DFT (r2SCAN) gives SrPt4Si4 (I4/m) a shortest Pt–Si bond length of 2.42 Å and a shortest Sr–Pt bond length of 3.20 Å.
DFT (r2SCAN) predicts that NiCu2Te4 (Imma) has a principal component of the electric field gradient at the nickel site of -1.99 ×10²¹ V/m², a (V_xx − V_yy)/V_zz at the Ni site of 0.06, a magnitude of the Ni quadrupole coupling constant of 7.79 MHz and a Ni NQR frequency ν_NQR (highest line) of 3.90 MHz.
DFT (r2SCAN) predicts that In3Au12Mn (P4/mmm) has a maximum integrated spin magnetization within an atomic sphere of 4.38 μ_B.
DFT (r2SCAN) gives ZnSc6As2 (P-62m) a bare Drude plasma energy of 1.86 eV, a minimum unscreened plasma energy over polarizations of 1.52 eV, a lowest plasmon energy of 15.41 eV, a plasmonic quality factor −ε_1/ε_2 at 633 nm of 0.07, a solar energy absorption of an opaque layer of 53 % and a daylight transmission at 10 nm thickness of 37 %.